Computed values

We ran r2SCAN+rVV10 shifted to the HSE06 gap on rhombohedral CsGeBr3 (R3m) and found that its RI (long-wavelength limit) is 2.27, its high-frequency dielectric constant is 5.13, its RI at 589 nm is 2.57, its birefringence in the long-wavelength limit is 0.021, its birefringence at 589 nm is 0.054 and its photon energy at which the direct absorption coefficient reaches 1 μm⁻¹ is 1.64 eV.
When rhombohedral Sr4N2IBr (R-3m, rhombohedral) is calculated with r2SCAN+rVV10 shifted to the HSE06 gap, the RI (long-wavelength limit) is 2.16, the high-frequency dielectric constant is 4.68, the RI at 589 nm is 2.29, the birefringence in the long-wavelength limit is 0.041, the birefringence at 589 nm is 0.048 and the ν_d is 11.
When monoclinic PtS2Cl2 (C2/m, monoclinic) is calculated with r2SCAN+rVV10 shifted to the HSE06 gap, the RI (long-wavelength limit) is 3.18, the high-frequency dielectric constant is 10.1, the RI at 589 nm is 4.43, the birefringence in the long-wavelength limit is 0.896, the birefringence at 589 nm is 2.563 and the photon energy at which the direct absorption coefficient reaches 1 μm⁻¹ is 1.45 eV.
When monoclinic C3H7BaN3O3S3 (P21/c, monoclinic) is calculated with r2SCAN+rVV10 shifted to the HSE06 gap, the RI (long-wavelength limit) is 1.93, the high-frequency dielectric constant is 3.74, the RI at 589 nm is 2.02, the birefringence in the long-wavelength limit is 0.181, the birefringence at 589 nm is 0.210 and the ν_d is 14.
When SrCrO3 (P21/m) is calculated with r2SCAN+U shifted to the HSE06 gap, the RI (long-wavelength limit) is 2.52, the high-frequency dielectric constant is 6.35, the RI at 589 nm is 3.18, the birefringence in the long-wavelength limit is 0.399, the birefringence at 589 nm is 1.118 and the photon energy at which the direct absorption coefficient reaches 1 μm⁻¹ is 2.12 eV.
When monoclinic thallium yttrium scandium telluride Tl2YScTe4 (P2/m, monoclinic) is calculated with r2SCAN shifted to the HSE06 gap + spin-orbit coupling, the RI (long-wavelength limit) is 3.16, the high-frequency dielectric constant is 9.97, the RI at 589 nm is 3.95, the birefringence in the long-wavelength limit is 0.114, the birefringence at 589 nm is 0.137 and the photon energy at which the direct absorption coefficient reaches 1 μm⁻¹ is 1.61 eV.
When monoclinic Rb2BiHBr6 (Cm, monoclinic) is calculated with r2SCAN shifted to the HSE06 gap + spin-orbit coupling, the RI (long-wavelength limit) is 2.00, the high-frequency dielectric constant is 4.00, the RI at 589 nm is 2.12, the birefringence in the long-wavelength limit is 0.168, the birefringence at 589 nm is 0.208 and the ν_d is 9.9.
When rhombohedral Mg3SeO6 (R-3, rhombohedral) is calculated with r2SCAN shifted to the HSE06 gap, the RI (long-wavelength limit) is 1.77, the high-frequency dielectric constant is 3.12, the RI at 589 nm is 1.79, the birefringence in the long-wavelength limit is 0.008, the birefringence at 589 nm is 0.009 and the ν_d is 48.
We ran r2SCAN shifted to the HSE06 gap on rhombohedral KCu(CO3)2 (R-3, rhombohedral) and found that its RI (long-wavelength limit) is 2.21, its high-frequency dielectric constant is 4.89, its RI at 589 nm is 4.18, its birefringence in the long-wavelength limit is 0.595, its birefringence at 589 nm is 2.143 and its photon energy at which the direct absorption coefficient reaches 1 μm⁻¹ is 2.10 eV.
We ran r2SCAN+rVV10 shifted to the HSE06 gap on tetragonal K5LiO2S (P4/mmm, tetragonal) and found that its RI (long-wavelength limit) is 1.68, its high-frequency dielectric constant is 2.82, its RI at 589 nm is 1.75, its birefringence in the long-wavelength limit is 0.011, its birefringence at 589 nm is 0.016 and its photon energy at which the direct absorption coefficient reaches 1 μm⁻¹ is 2.81 eV.
When Li2Pb3Br8 (C2/m) is calculated with r2SCAN shifted to the HSE06 gap + spin-orbit coupling, the RI (long-wavelength limit) is 2.10, the high-frequency dielectric constant is 4.41, the RI at 589 nm is 2.21, the birefringence in the long-wavelength limit is 0.043, the birefringence at 589 nm is 0.052 and the ν_d is 12.
When hexagonal gold scandium oxide AuScO2 (P63/mmc, hexagonal) is calculated with r2SCAN shifted to the HSE06 gap, the RI (long-wavelength limit) is 2.48, the high-frequency dielectric constant is 6.17, the RI at 589 nm is 2.67, the birefringence in the long-wavelength limit is 0.250, the birefringence at 589 nm is 0.386 and the ν_d is 8.7.
We ran r2SCAN shifted to the HSE06 gap on monoclinic potassium lithium neptunium sulfide KLi3Np2S6 (C2/m, monoclinic) and found that its RI (long-wavelength limit) is 2.25, its high-frequency dielectric constant is 5.07, its RI at 589 nm is 2.49, its birefringence in the long-wavelength limit is 0.217, its birefringence at 589 nm is 0.459 and its photon energy at which the direct absorption coefficient reaches 1 μm⁻¹ is 2.23 eV.
We ran r2SCAN shifted to the HSE06 gap + spin-orbit coupling on monoclinic BiCdSe2I (C2/m, monoclinic) and found that its RI (long-wavelength limit) is 3.21, its high-frequency dielectric constant is 10.3, its RI at 589 nm is 4.13, its birefringence in the long-wavelength limit is 0.394, its birefringence at 589 nm is 0.994 and its photon energy at which the direct absorption coefficient reaches 1 μm⁻¹ is 1.70 eV.
When monoclinic LaYNBr3 (C2/m, monoclinic) is calculated with r2SCAN+rVV10 shifted to the HSE06 gap, the RI (long-wavelength limit) is 2.06, the high-frequency dielectric constant is 4.24, the RI at 589 nm is 2.13, the birefringence in the long-wavelength limit is 0.063, the birefringence at 589 nm is 0.077 and the ν_d is 21.
When orthorhombic lithium peroxide (Li2O2) (Immm, orthorhombic) is calculated with r2SCAN shifted to the HSE06 gap, the RI (long-wavelength limit) is 1.60, the high-frequency dielectric constant is 2.55, the RI at 589 nm is 1.61, the birefringence in the long-wavelength limit is 0.295, the birefringence at 589 nm is 0.308 and the ν_d is 61.
When RbBiSe2 (R-3m) is calculated with r2SCAN shifted to the HSE06 gap + spin-orbit coupling, the RI (long-wavelength limit) is 3.10, the high-frequency dielectric constant is 9.60, the RI at 589 nm is 3.67, the birefringence in the long-wavelength limit is 0.407, the birefringence at 589 nm is 0.644 and the photon energy at which the direct absorption coefficient reaches 1 μm⁻¹ is 1.58 eV.
We ran r2SCAN+rVV10 shifted to the HSE06 gap on trigonal cesium rubidium bismuth chloride Cs2RbBi2Cl9 (P321, trigonal) and found that its RI (long-wavelength limit) is 1.90, its high-frequency dielectric constant is 3.59, its RI at 589 nm is 1.96, its birefringence in the long-wavelength limit is 0.001, its birefringence at 589 nm is 0.000 and its ν_d is 17.
We ran r2SCAN+rVV10 shifted to the HSE06 gap on MoSe4Cl (P-1) and found that its RI (long-wavelength limit) is 2.99, its high-frequency dielectric constant is 8.92, its RI at 589 nm is 3.49, its birefringence in the long-wavelength limit is 0.455, its birefringence at 589 nm is 0.745 and its photon energy at which the direct absorption coefficient reaches 1 μm⁻¹ is 2.20 eV.
When rhombohedral CaAgSeBr (R-3m, rhombohedral) is calculated with r2SCAN+rVV10 shifted to the HSE06 gap, the RI (long-wavelength limit) is 2.22, the high-frequency dielectric constant is 4.93, the RI at 589 nm is 2.35, the birefringence in the long-wavelength limit is 0.018, the birefringence at 589 nm is 0.022 and the photon energy at which the direct absorption coefficient reaches 1 μm⁻¹ is 2.66 eV.
We ran r2SCAN shifted to the HSE06 gap on rhombohedral rubidium rhodium selenide RbRhSe2 (R-3m, rhombohedral) and found that its RI (long-wavelength limit) is 3.08, its high-frequency dielectric constant is 9.47, its RI at 589 nm is 4.19, its birefringence in the long-wavelength limit is 0.656, its birefringence at 589 nm is 1.572 and its photon energy at which the direct absorption coefficient reaches 1 μm⁻¹ is 1.88 eV.
We ran r2SCAN+rVV10 shifted to the HSE06 gap on trigonal rubidium cadmium rhodium chloride RbCdRhCl6 (P312, trigonal) and found that its RI (long-wavelength limit) is 1.80, its high-frequency dielectric constant is 3.25, its RI at 589 nm is 1.85, its birefringence in the long-wavelength limit is 0.034, its birefringence at 589 nm is 0.041 and its ν_d is 24.
When monoclinic LiBrO3 (P21, monoclinic) is calculated with r2SCAN+rVV10 shifted to the HSE06 gap, the RI (long-wavelength limit) is 1.69, the high-frequency dielectric constant is 2.87, the RI at 589 nm is 1.72, the birefringence in the long-wavelength limit is 0.235, the birefringence at 589 nm is 0.251 and the ν_d is 40.
We ran r2SCAN shifted to the HSE06 gap on KBaRhH6 (F-43m) and found that its RI (long-wavelength limit) is 1.88, its high-frequency dielectric constant is 3.54, its RI at 589 nm is 1.93, its ν_d is 24, its photon energy at which the direct absorption coefficient reaches 1 μm⁻¹ is 4.48 eV and its computed E_onset − E_g is 0.15 eV.
When cubic rubidium calcium zinc fluoride Rb4CaZn3F12 (Im-3m, cubic) is calculated with r2SCAN shifted to the HSE06 gap, the RI (long-wavelength limit) is 1.49, the high-frequency dielectric constant is 2.22, the RI at 589 nm is 1.50, the ν_d is 99, the photon energy at which the direct absorption coefficient reaches 1 μm⁻¹ is 8.43 eV and the computed E_onset − E_g is 1.48 eV.
We ran r2SCAN+U shifted to the HSE06 gap on cubic potassium barium uranium oxide KBa4U3O12 (Im-3m, cubic) and found that its RI (long-wavelength limit) is 1.94, its high-frequency dielectric constant is 3.78, its RI at 589 nm is 1.98, its ν_d is 38, its photon energy at which the direct absorption coefficient reaches 1 μm⁻¹ is 4.65 eV and its computed E_onset − E_g is 0.82 eV.
When triclinic C8H14F2O5 (P-1, triclinic) is calculated with r2SCAN+rVV10 shifted to the HSE06 gap, the RI (long-wavelength limit) is 1.53, the high-frequency dielectric constant is 2.34, the RI at 589 nm is 1.54, the birefringence in the long-wavelength limit is 0.025, the birefringence at 589 nm is 0.025 and the ν_d is 82.
We ran r2SCAN shifted to the HSE06 gap on LiGaSi (F-43m) and found that its RI (long-wavelength limit) is 3.97, its high-frequency dielectric constant is 15.7, its RI at 589 nm is 5.76, its photon energy at which the direct absorption coefficient reaches 1 μm⁻¹ is 2.14 eV, its computed E_onset − E_g is 1.59 eV and its photon energy at which the direct absorption coefficient reaches 10 μm⁻¹ is 2.16 eV.
We ran r2SCAN shifted to the HSE06 gap on Am3CmZr4O14 (R-3m) and found that its RI (long-wavelength limit) is 2.06, its high-frequency dielectric constant is 4.23, its RI at 589 nm is 2.11, its birefringence in the long-wavelength limit is 0.040, its birefringence at 589 nm is 0.059 and its ν_d is 25.
When trigonal TlInSiF6 (P3m1, trigonal) is calculated with r2SCAN shifted to the HSE06 gap, the RI (long-wavelength limit) is 1.73, the high-frequency dielectric constant is 3.00, the RI at 589 nm is 1.77, the birefringence in the long-wavelength limit is 0.021, the birefringence at 589 nm is 0.022 and the ν_d is 26.
We ran r2SCAN+rVV10 shifted to the HSE06 gap on PaS2Cl (Cmcm) and found that its RI (long-wavelength limit) is 3.00, its high-frequency dielectric constant is 8.98, its RI at 589 nm is 3.32, its birefringence in the long-wavelength limit is 0.858, its birefringence at 589 nm is 0.857 and its photon energy at which the direct absorption coefficient reaches 1 μm⁻¹ is 1.37 eV.
We ran r2SCAN shifted to the HSE06 gap on orthorhombic strontium titanium oxide SrTi2O5 (Cmcm, orthorhombic) and found that its RI (long-wavelength limit) is 2.18, its high-frequency dielectric constant is 4.75, its RI at 589 nm is 2.25, its birefringence in the long-wavelength limit is 0.055, its birefringence at 589 nm is 0.063 and its ν_d is 21.